First-principles data

compound & space group & theory & remark & Sr2HfNbO6–Sr2HfZrO6 mixing energy (P4/mmm endmembers as reference) [meV/atom] \\
\hline
Sr4Hf2ZrNbO12 & I4/mmm & DFT-PBE & doubtful: the cell and its end members may not have kept one structure & 11.24 \\